1. Ta2Sc6C7(20-1) in C2/m: r2SCAN meta-GGA surface energy 1.41 J/m2
2. GaPHF in P-3m1: r²SCAN+rVV10 magnetization M 0.00 μ_B/atom